formula	space group	system	functional	remark	result
HfNi₃	R3̄m	r²SCAN geometry	DFT (r2SCAN)	-	mean Fermi velocity 4.30 ×10⁵ m/s
isolated system of one neutral bromine atom and one neutral rubidium atom	-	lowest electronic state found, unrestricted calculation	scalar-relativistic MP2	unlike r2SCAN's	net number of unpaired spins (1.2 Å apart) 0.00; net number of unpaired spins (1.6 Å apart) 0.00
homogeneous gas reaction RuCl₂(CO)₃ + H → RuCl(CO)₃ + HCl (abstraction by H)	-	-	transition-state theory with Eckart tunneling on PW6B95-D3(BJ)//ωB97X-D3(BJ)	not checked against measurements; in ωB97M-V at 300 °C it's limited by collisions, so only an upper bound; overstated, as the saddle lies below the reactants	log10 of the rate constant in cm³ molecule⁻¹ s⁻¹ (100 °C, high-pressure limit) -8.7; log10 of the rate constant in cm³ molecule⁻¹ s⁻¹ (200 °C, high-pressure limit) -8.6; log10 of the rate constant in cm³ molecule⁻¹ s⁻¹ (300 °C, high-pressure limit) -8.6; log10 of the rate constant in cm³ molecule⁻¹ s⁻¹ (400 °C, high-pressure limit) -8.5
pristine Mo(110)	-	Mo(CO)6 adsorbed on a full inhibitor layer of 2,2,6,6-tetramethyl-3,5-heptanedione (enol) (bound by Hthd → C11H19O2* + ½ H2; 1.3 per nm²), slab cell with a surface area of 1.54 nm²	r²SCAN+rVV10	it binds more strongly between the inhibitors	shortest distance from the molecule's O to the surface's Mo 2.40 Å; height of the precursor's Mo above the undisturbed layer's top heavy atom 1.1 Å; net Bader charge of the adsorbed molecule -0.20 e
Si at the Σ11 (113)[11̄0] symmetric tilt grain boundary of fcc Rh	-	most open Rh substitutional site, solute coverage 1/0.84 nm⁻²	DFT (r2SCAN)	this method missed its lab check	segregation energy from a substitutional site in bulk Rh (negative if bound) 0.15 eV
Si(100)-(2×1):NH₂,H with one NH₂ and one H per dimer and the NH₂ groups aligned along one side of the row	-	reaction N-H* + MoO2Cl2 → N-MoO2Cl* + HCl (first ligand exchange), lateral cell area of 1.18 nm²	r²SCAN+rVV10	-	zero-point correction to the activation barrier (from the adsorbed state) -0.10 eV; zero-point correction to the transition-state energy (relative to the separated reactants) -0.02 eV; zero-point correction to the adsorption energy before reaction 0.09 eV; zero-point correction to the reaction energy (from the separated reactants to the separated products) -0.11 eV
WO(OH) surface species on an WSi₂(112) slab (tetragonal, Si-terminated)	-	-	rev-vdW-DF2	some starts fell apart, so it may be short-lived	shortest bond from adsorbate W to surface Si 2.53 Å; shortest bond from adsorbate W to surface W 3.24 Å; shortest bond from adsorbate O to surface Si 1.68 Å; longest W-O bond length within the adsorbate 1.96 Å; O-H bond length within the adsorbate 0.97 Å
gas-phase Mg(SH)⁺ production via e⁻ + Mg(SH)₂ → Mg(SH)⁺ + SH + 2e⁻	-	-	B2GP-PLYP-D3(BJ)//ωB97X-D3(BJ)	not checked against measurements	thermochemical threshold energy at 0 K 10.77 eV
gas-phase dissociation MoOCl(OEt) → MoO(OEt) + Cl	-	-	r²SCAN-D4//ωB97X-D3(BJ)	not checked against measurements	bond dissociation energy at 0 K 4.37 eV
surface reaction HCOOH* + F* ⟶ HCOO* + HF* on the Ru(0001) slab	-	-	RPBE//rev-vdW-DF2	not checked against measurements	reaction energy (each species adsorbed separately) -0.28 eV
Si₂₂C₂₂O₃₃H₆₆ supercell representing low-k OSG (SiCOH) with one terminal methyl per Si	-	reaction Si-CH3 + HCl → Si-Cl + CH4 of one molecule with one Si-CH3 bond, for one 1.85 Å Si–C bond selected for low product energy, attacked Si coordinated by 2 O and 2 C, leaving C by 3 H and 1 Si, at 110°, 111° and 112° to the breaking bond	transition-state theory on r²SCAN+rVV10	not checked against measurements; the glass is a bond-switching model; may be several orders of magnitude too high; no tunnelling or back reaction	log10 of the rate constant in s⁻¹ (once the molecule is beside the bond, 25 °C) -10.9; log10 of the rate per bond in s⁻¹ (in equilibrium with the gas at 1 bar, 25 °C) -19.0
C2/m β-Ga₂O₃ with 2.78% Cl-for-O substitution (1.6×10²¹ dopants per cm³)	-	periodically repeated neutral dopants, site with 3 Ga neighbors (1 tetrahedrally coordinated), r2SCAN lattice constants of the pristine host, site symmetry m, no SOC	HSE06 on r²SCAN geometries	not checked against measurements	shift of the valence band edge on doping (aligned at the host's cores) 0.000 eV; spectral weight kept by the valence band edge 93 %; share of the valence band edge on Cl 3.5 %; shift of the conduction band edge on doping (aligned at the host's cores) -0.162 eV; spectral weight kept by the conduction band edge 98 %; share of the conduction band edge on Cl 1.3 %
α-aluminum(III) oxide	R3̄c	Pd(Al), overall spin moment 0 μB when the defect charge is +1, 1 μB when it is 0	DD-r²SCAN	such barriers missed their lab check, and real ones can be far lower	classical capture barrier from the configuration-coordinate curves (hole capture at charge 0) 1.14 eV; Marcus capture barrier (hole capture at charge 0) 0.83 eV
Si(CH₃)₃-OSi(OH)₃ (a model compound for silanized oxides or low-k films) undergoing Si–O cleavage by OH⁻ in aqueous medium	-	3 additional explicit water molecules, 1 M etchant, associative mechanism	PBE0-D3(BJ)/SMD//B3LYP-D4	this method missed its lab check	Gibbs energy barrier at 25 °C (largest rise from the reactants or any minimum reached first) 90.9 kJ/mol; log10 of the Eyring rate per bond in s⁻¹ (25 °C, 1 mol/L of etchant) -3.1
interstitial H near the interface of orthorhombic HfO2(100) on amorphous SiO2	-	0.8 Å into the amorphous SiO2 from interface 2, bonded to 1 O at charge +1, bonded to 2 Hf at charge -1	hybrid DFT (HSE06)	one site in one model; a metastable level; the H stays a proton, with its electrons on the stack's own atoms; its depth differs with its charge; this method missed its lab check	transition level above valence band of orthorhombic HfO2 (0/-1) 3.17 eV; transition level below conduction band of orthorhombic HfO2 (0/-1) 2.86 eV; transition level above valence band of amorphous SiO2 (0/-1) 3.61 eV; transition level below conduction band of amorphous SiO2 (0/-1) 3.86 eV
low-density a-InGaZnO₄ (ρ = 4.75 g/cm³)	-	In atom (bonded to 5 O at 2.06 to 2.20 Å), defect-free, melt-quenched sample 5	HSE06 on r²SCAN geometries	such values missed their lab check, which had only other elements; a learned potential made the glass; the sign means little, as η is near 1	quadrupole coupling C_Q of ¹¹⁵In 187 MHz